Computed values

Calculations on an O atom (bonded to 1 In, 1 Ga and 1 Zn; 2.89 Å from the defect) at interstitial H (charge -1; as H on metal; nearest metals Zn at 1.8 Å, In at 2.0 Å, Ga at 2.8 Å, Ga at 3.1 Å and In at 3.2 Å) in a-InGaZnO4 with r2SCAN (remark: not checked against measurements; a learned potential made the glass; usually not the lowest form at this charge; without the cell's charged background, about 0.2 eV higher per unit of positive charge; with the core hole its sign may differ) yield an initial-state chemical shift of the O 1s binding energy from its mean in the defect-free film of 0.02 eV and an initial-state oxygen 1s core-electron binding energy minus that of the same atom without the defect of 0.17 eV.
With r2SCAN, we obtain for an O atom (bonded to 1 Ga and 2 Zn; 2.76 Å from the defect) at an O vacancy holding one H (charge +1; as H on metal; the missing O was bonded to 1 In, 1 Ga and 1 Zn; nearest metals Zn at 1.8 Å, In at 2.2 Å, Ga at 2.7 Å, Zn at 3.3 Å and Zn at 3.7 Å) in amorphous multicomponent oxide with In, Ga and Zn cations in a mole ratio of 1:3:2 (remark: not checked against measurements; a learned potential made the glass; without the cell's charged background, about 0.2 eV higher per unit of positive charge; with the core hole its sign may differ) an initial-state chemical shift of the O 1s binding energy from its mean in the defect-free film of -0.50 eV and an initial-state oxygen 1s core-electron binding energy minus that of the same atom without the defect of 0.01 eV.
Calculations on an O atom (bonded to 1 In and 3 Zn; 3.56 Å from the defect) at interstitial H (charge -1; as a hydroxyl; nearest metals Zn at 2.3 Å, Ga at 2.3 Å, Zn at 2.6 Å, Zn at 2.7 Å and In at 2.7 Å) in amorphous In-Ga-Zn oxide (In:Ga:Zn = 4:2:3) with r2SCAN (remark: not checked against measurements; a learned potential made the glass; metals trap two of the electrons, and in HSE06 such forms are almost never as stable as charge +1; without the cell's charged background, about 0.2 eV higher per unit of positive charge; with the core hole its sign may differ) yield an initial-state chemical shift of the O 1s binding energy from its mean in the defect-free film of -0.34 eV and an initial-state oxygen 1s core-electron binding energy minus that of the same atom without the defect of -0.18 eV.
With r2SCAN, we obtain for an O atom (bonded to 3 Ga; 2.97 Å from the defect) at interstitial H (charge +1; as a hydroxyl; nearest metals Ga at 2.3 Å, Ga at 2.4 Å, Ga at 2.4 Å, Ga at 2.8 Å and Ga at 3.0 Å) in a-Ga2O3 (remark: not checked against measurements; a learned potential made the glass; without the cell's charged background, about 0.2 eV higher per unit of positive charge; with the core hole its sign may differ) an initial-state chemical shift of the O 1s binding energy from its mean in the defect-free film of -0.05 eV and an initial-state oxygen 1s core-electron binding energy minus that of the same atom without the defect of 0.04 eV.
With r2SCAN, we obtain for an O atom (bonded to 4 In; 2.37 Å from the defect) at interstitial H (charge +1; as a hydroxyl; nearest metals Zn at 2.4 Å, In at 2.5 Å, In at 2.8 Å, In at 3.0 Å and In at 3.1 Å) in amorphous multicomponent oxide with In, Ga and Zn cations in a mole ratio of 5:1:3 (remark: not checked against measurements; a learned potential made the glass; without the cell's charged background, about 0.2 eV higher per unit of positive charge; with the core hole its sign may differ) an initial-state chemical shift of the O 1s binding energy from its mean in the defect-free film of -0.27 eV and an initial-state oxygen 1s core-electron binding energy minus that of the same atom without the defect of -0.08 eV.
Calculations on an O atom (bonded to 2 In and 2 Zn; 2.97 Å from the defect) at an O vacancy holding two H (charge 0; as two H on metals; the missing O was bonded to 3 In and 1 Zn; nearest metals Zn at 1.9 Å, In at 2.1 Å, In at 2.2 Å, In at 2.7 Å and Zn at 3.2 Å) in amorphous In-Zn mixed oxide with a molar In-to-Zn ratio of 1:1 with r2SCAN (remark: not checked against measurements; a learned potential made the glass; with the core hole its sign may differ) yield an initial-state chemical shift of the O 1s binding energy from its mean in the defect-free film of 0.10 eV and an initial-state oxygen 1s core-electron binding energy minus that of the same atom without the defect of 0.00 eV.
With r2SCAN, we obtain for an O atom (bonded to 1 In and 3 Zn; 3.15 Å from the defect) at interstitial H (charge +1; as a hydroxyl; nearest metals Zn at 2.4 Å, Zn at 2.5 Å, Zn at 2.5 Å, Zn at 2.5 Å and In at 2.6 Å) in amorphous In-Zn mixed oxide with a molar In-to-Zn ratio of 1:3 (remark: not checked against measurements; a learned potential made the glass; without the cell's charged background, about 0.2 eV higher per unit of positive charge; with the core hole its sign may differ) an initial-state chemical shift of the O 1s binding energy from its mean in the defect-free film of 0.72 eV and an initial-state oxygen 1s core-electron binding energy minus that of the same atom without the defect of 0.24 eV.
With r2SCAN, we obtain for an O atom (bonded to 2 In and 2 Zn; 3.04 Å from the defect) at interstitial H (charge -1; as H on metal; nearest metals In at 1.8 Å, Zn at 1.8 Å, In at 2.8 Å, Zn at 2.8 Å and Zn at 3.0 Å) in amorphous multicomponent oxide with In, Ga and Zn cations in a mole ratio of 3:1:2 (remark: not checked against measurements; a learned potential made the glass; usually not the lowest form at this charge; includes a lasting rearrangement of the glass; without the cell's charged background, about 0.2 eV higher per unit of positive charge; with the core hole its sign may differ) an initial-state chemical shift of the O 1s binding energy from its mean in the defect-free film of -0.19 eV and an initial-state oxygen 1s core-electron binding energy minus that of the same atom without the defect of -0.13 eV.
With r2SCAN, we obtain for an O atom (bonded to 1 In, 1 Ga and 1 Zn; 3.04 Å from the defect) at interstitial H (charge +1; as a hydroxyl; nearest metals Zn at 2.6 Å, In at 2.7 Å, In at 2.7 Å, In at 2.9 Å and Zn at 2.9 Å) in amorphous multicomponent oxide with In, Ga and Zn cations in a mole ratio of 5:1:6 (remark: not checked against measurements; a learned potential made the glass; without the cell's charged background, about 0.2 eV higher per unit of positive charge; with the core hole its sign may differ) an initial-state chemical shift of the O 1s binding energy from its mean in the defect-free film of -0.16 eV and an initial-state oxygen 1s core-electron binding energy minus that of the same atom without the defect of -0.01 eV.
With r2SCAN, we obtain for an O atom (bonded to 3 In; 2.77 Å from the defect) at an O vacancy holding one H (charge +1; as H on metal; the missing O was bonded to 1 In and 2 Ga; nearest metals Ga at 1.8 Å, Ga at 2.2 Å, In at 2.3 Å, In at 3.2 Å and Ga at 3.2 Å) in amorphous In-Ga mixed oxide with a molar In-to-Ga ratio of 3:1 (remark: not checked against measurements; a learned potential made the glass; without the cell's charged background, about 0.2 eV higher per unit of positive charge; with the core hole its sign may differ) an initial-state chemical shift of the O 1s binding energy from its mean in the defect-free film of -0.58 eV and an initial-state oxygen 1s core-electron binding energy minus that of the same atom without the defect of 0.11 eV.
Calculations on an O atom (bonded to 1 In, 1 Ga and 1 Zn; 2.80 Å from the defect) at an O vacancy holding one H (charge +1; as H on metal; the missing O was bonded to 3 In and 1 Ga; nearest metals In at 2.0 Å, Ga at 2.0 Å, In at 2.7 Å, In at 3.3 Å and Ga at 3.6 Å) in amorphous multicomponent oxide with In, Ga and Zn cations in a mole ratio of 2:1:1 with r2SCAN (remark: not checked against measurements; a learned potential made the glass; without the cell's charged background, about 0.2 eV higher per unit of positive charge; with the core hole its sign may differ) yield an initial-state chemical shift of the O 1s binding energy from its mean in the defect-free film of -0.25 eV and an initial-state oxygen 1s core-electron binding energy minus that of the same atom without the defect of 0.03 eV.